Simulation summary

formula  space group  system  method  remark  result
N diffusion along the Σ7 (321)[-111] symmetric tilt grain boundary in bcc Mo  -  -  DFT (PBEsol)  the same calculation in r2SCAN missed its lab check  interstitial N migration energy along [-111] 0.44 eV; interstitial N migration energy along [1-45] 2.25 eV
gas-phase protolysis WH(NH2)Cp2 + NH3 → W(NH2)2Cp2 + H2  -  -  ωB97M-V//ωB97X-D3(BJ)  -  quantum tunnelling correction factor at 100 °C from the Eckart model for the highest transition state 3.3; quantum tunnelling correction factor at 200 °C from the Eckart model for the highest transition state 2; quantum tunnelling correction factor at 300 °C from the Eckart model for the highest transition state 1.6; quantum tunnelling correction factor at 400 °C from the Eckart model for the highest transition state 1.4
HfSiO4 (amorphous)  -  reaction Si-O + NH3 → Si-NH2 + H-O of one molecule with one Si-O bond, one typical bond, r = 1.62 Å, θ(Si–O–Si) = 133°, nearest neighbors of attacked Si: 4 O, of leaving O: 2 Si  r2SCAN on r2SCAN+rVV10 geometries  not checked against measurements; a learned potential made the glass; other bonds change too; the search is unsure in glasses with a metal  ΔE(free molecule + empty glass → pre-reaction complex) -0.47 eV
gaseous SiH2(NCMe)  -  name: (acetonitrile)dihydridosilicon  G0W0@ωB97X-D3(BJ)//ωB97X-D3(BJ)  -  ionisation energy of occupied level 7, counted from the highest, degenerate levels grouped 19.1 eV
wurtzite aluminum nitride  -  Ge_Al-N_i associate, charge -1, spin 1/2, about Cs symmetry, nucleus: Ge with 4 N at 1.79 to 2.03 Å, part of the defect and with the most spin  PBEsol on HSE06 geometries  this charge is never the stable one  germanium-73 quadrupole coupling constant (QCC) 70.1 MHz; Voronoi atomic spin population ρ 0.288 electrons
molybdenum interfacial diffusion at the coincidence-lattice interface of Cu(111) against Si3N4(0001) in its β phase  -  9:1 heterointerface supercell, azimuthal angle 0°, misfit strain of -0.3% and -0.3% accommodated in Si3N4  DFT (PBEsol)  the same calculation in r2SCAN missed its lab check; an idealized interface  Q = E_f + E_m along [-101] (E_f = 0 if no defect must form) 1.94 eV; Q = E_f + E_m along [1-21] (E_f = 0 if no defect must form) 1.94 eV; activation energy in the easiest direction minus the bulk value -0.23 eV; Q_gb − Q_v + E_seg (minimum over directions, E_seg < 0 for segregation) -0.70 eV
O_i near the a-Al2O3/bixbyite In2O3(001) interface  -  depth 2.7 Å in a-Al2O3 from interface 2, q = +2: 1 Al, 1 In and 1 O neighbours, q = -2: 2 Al and 2 In neighbours  TASK  one site in one model; a metastable level in HSE06; the defect moves or rebonds away from this site; not converged with the cell's size; its depth differs with its charge; the same calculation in HSE06 missed its lab check  position of the 0/-1 defect level above the bixbyite In2O3 valence band maximum 1.49 eV
GaN (P63mc) with B on 1.39% of the Ga sites (6.1×10²⁰ cm⁻³)  -  periodic array of neutral dopants, at the undoped r2SCAN lattice, no spin-orbit coupling  DFT (r2SCAN)  the same calculation in HSE06 missed its lab check  calculated doped-minus-undoped band gap difference using the host-like band edges -0.022 eV
non-crystalline In–Ga–Zn oxide with [In]:[Ga]:[Zn] = 1:1:4  -  Ga atom (bonded to 4 O; 3.30 Å from the defect) at interstitial H (charge +1; as a hydroxyl; nearest metals Zn at 2.4 Å, Zn at 2.4 Å, Zn at 2.4 Å, Zn at 2.6 Å and In at 2.7 Å)  DFT (r2SCAN)  such values missed their lab check; a learned potential made the glass; includes a lasting rearrangement of the glass  ⁷¹Ga NMR quadrupolar coupling parameter C_Q 15.6 MHz; electric-field-gradient (EFG) asymmetry η 0.46
diffusion of the pair of substitutional S and a vacancy on Si sites in bulk tetragonal WSi2  -  -  DFT (r2SCAN)  this method missed its lab check  migration barrier E_m 1.28 eV
reaction AlH2(Cp)* → AlH(Cp)* + H* on Al-terminated D023-ZrAl3(110)  -  -  harmonic transition-state theory on r2SCAN+rVV10//rev-vdW-DF2  the same calculation in rev-vdW-DF2 missed its lab check on barriers  200 °C forward rate constant, log10(k/s⁻¹) 9.5; 300 °C forward rate constant, log10(k/s⁻¹) 10.2; 400 °C forward rate constant, log10(k/s⁻¹) 10.8; base-10 logarithm of the per-site reverse rate constant in s⁻¹ at 300 °C and unit coverages 11.6; log10 of the reactive sticking coefficient at 300 °C 0.0
H loss from cyclo[CH2CH2CH2CHCH]* to the surface, giving cyclo[CH2CH2CHCHCH]* + H*, on Rh(100)  -  -  harmonic transition-state theory on rev-vdW-DF2  this method missed its lab check on barriers  200 °C forward rate constant, log10(k/s⁻¹) 11.2; 300 °C forward rate constant, log10(k/s⁻¹) 11.6; 400 °C forward rate constant, log10(k/s⁻¹) 11.8; base-10 logarithm of the per-site reverse rate constant in s⁻¹ at 300 °C and unit coverages 7.0; log10 of the reactive sticking coefficient at 300 °C 0.0
dissociation step Si2H6(ad) → 2 SiH3(ad) on Ru(0001) initially covered with 2.5 × 10¹⁴ acac per cm²  -  1.59 nm² cell, acac: acetylacetonate  optB88-vdW//rev-vdW-DF2  the same calculation in rev-vdW-DF2 missed its lab check on clean surfaces' barriers; an adsorbate has partly split; an adsorbed state may be short-lived; it may split as it lands  activation energy from the adsorbed reactant 0.49 eV
HfZrO4  Pc  Sr on Hf's site next to Ti on Hf's site, polar orthorhombic phase, Hf and Zr in alternate (001) planes, charge -1, spin 1/2, about C1 symmetry, nucleus: Zr with 7 O at 2.02 to 2.40 Å, 2.1 Å from the atom with the most spin  r2SCAN on HSE06 geometries  this charge is never the stable one; the isotropic part lacks core polarization; in a test radical the isotropic part was over 25% off the all-electron value  b(⁹¹Zr) (axial hf coupling, A∥ = a + 2b) 0.72 MHz
hydroxylated hexagonal La2O3(0001), with 10.0 OH per nm²  -  surface O atom (bonded to H and 2 La, and to Zr of the adsorbate; donating an H bond to O; level with the adsorbate-free surface's top heavy atom; one of 2 alike) beside the adsorbed product of the step O-H* + ZrCl4 → O-ZrCl3* + HCl, coverage 0.83 per nm²  r2SCAN on r2SCAN+rVV10 geometries  one of several forms of this termination; the surface is metastable, as it has a lower form; the product may have lower forms  O Bader charge (ground state) -1.35 e; spread of initial-state O 1s binding-energy shifts over like sites (maximum minus minimum) 0.29 eV
In-Ga-O in the amorphous phase (In:Ga at. ratio 3:1)  -  In atom (neighbours O at 2.05, 2.15, 2.21, 2.25 and 2.32 Å; H at 1.94 Å; nearest metal In at 3.01 Å; 1.94 Å from the defect) at an O vacancy holding one H (charge +1; as H on metal; the missing O was bonded to 4 In; nearest metals In at 2.2 Å, In at 2.4 Å, In at 2.6 Å, In at 2.7 Å and Ga at 2.9 Å)  HSE06 on r2SCAN geometries  such values missed their lab check, which had only other elements; a learned potential made the glass  ¹¹⁵In quadrupolar coupling constant C_Q -237 MHz; electric-field-gradient (EFG) asymmetry η 0.48